## KDy(C2O4)(SO4)·H2O (P2_1/c), (001) face, terminated by O over 2 H (out of DyH2), O, S, 2 O, O, Dy (out of DyH2) and O, from the bulk band edges
DFT-HSE06 results
remark: 4f levels left out
electron affinity: 3.8 eV

## Sr3In2P4 (Pnnm), (110) face, terminated by P over In, Sr and P, from the bulk band edges
r²SCAN+rVV10 results
electron affinity: 3.4 eV

## InSb2S4F (C2/m), (20-1) face, terminated by F over In, from the bulk band edges
DFT-HSE06 results
electron affinity: 4.7 eV

## blödite-type Na2Ni(SO4)2·4H2O, (001) face, terminated by O over H, from the bulk band edges
DFT-HSE06 results
electron affinity: 1.9 eV

## Ba2Sc2(B2O5)(BO3)2 (C2/c), (101) surface, ending in half a plane of ScO2 over BO, from the bulk band edges
DFT-HSE06 results
electron affinity: 1.6 eV

## Ba2Cu2O5 (Pna2_1), (011) face, terminated by Ba over O, from the bulk band edges
DFT-HSE06 results
electron affinity: 1.9 eV

## ZnO (P6_3mc), (10-10) face, terminated by Zn3O3 over Zn3O3, from the bulk band edges
DFT-r2SCAN results
electron affinity: 5.0 eV
measured: ZnO (wurtzite, P63mc): electron affinity 4.35 eV

## FeAlF5 (Immm), (010) face, terminated by F over FeAlF3, from the bulk band edges
DFT-HSE06 results
electron affinity: 2.4 eV

## Ag2GeTe3 (Cmc2_1), (100) face, terminated by AgTe over GeTe, from the bulk band edges
DFT-HSE06 results
electron affinity: 4.5 eV

## cubic BaSnO3, (100) face, terminated by SnO2 over BaO, from the bulk band edges
DFT-HSE06 results
electron affinity: 4.1 eV
measured: BaSnO3 (Pm-3m): electron affinity 3.91 eV

## Ga2Al4O9 (P-3c1), (10-11) surface, ending in 3 O over GaAl2, from the bulk band edges
DFT-r2SCAN results
electron affinity: 2.9 eV

## BeGeP2 (I-42d), (101) face, terminated by a half-occupied layer of P over Be, from the bulk band edges
DFT-HSE06 results
electron affinity: 3.7 eV

## PrZnSbO (P4/nmm), (001) face, terminated by a half-occupied layer of Zn over Sb, from the bulk band edges
DFT-HSE06 results
remark: 4f levels left out
electron affinity: 4.0 eV

## Ca6MoO8 (I4/mmm), (101) face, terminated by a half-occupied layer of Ca over O, from the bulk band edges
r²SCAN+U results
electron affinity: 1.8 eV

## In4AsP3 (Amm2), (001) face, terminated by a half-occupied layer of In over AsP, from the bulk band edges
DFT-HSE06 results
electron affinity: 3.9 eV

## Sr2SnSbAs (P2_1/m), (10-1) face, terminated by As over Sr, from the bulk band edges
r²SCAN+rVV10 results
electron affinity: 3.1 eV